Calculated properties

crystal & space group & method & result \\
\hline
SrIn2N2 & R-3m & r²SCAN & calculated minimum direct energy gap 0.59 eV \\
Nb2V4O9 & P-1 & r2SCAN+DMFT at 600 K with no U on the anions & photon energy at which an insulator's DMFT absorption coefficient reaches 5 μm⁻¹ 1.2 eV; solar absorptance α$_s$ of a 200 nm thick film (DMFT) 76 %; optical absorption coefficient α at λ = 633 nm (DMFT) 12.7 per μm; reflectivity at 633 nm (DMFT) 23 % \\